Gd,Ti-codoped polar orthorhombic (Pca2_1) HfO₂ with Gd on 6.25% and Ti on 3.12% of the cation sites and compensating vacancies on 1.56% of the O sites (stress-free, one quasi-random Hf29Gd2TiO63 cell, single domain, axis 1 the long one and 3 along the polarization as counted from fluorite) was studied in r2SCAN meta-GGA (remark: not checked against measurements), where its stiffness coefficient C11 equals 348 GPa, its stiffness coefficient C22 equals 391 GPa, its stiffness coefficient C33 equals 395 GPa, its stiffness coefficient C23 equals 129 GPa, its stiffness coefficient C13 equals 107 GPa and its stiffness coefficient C12 equals 135 GPa.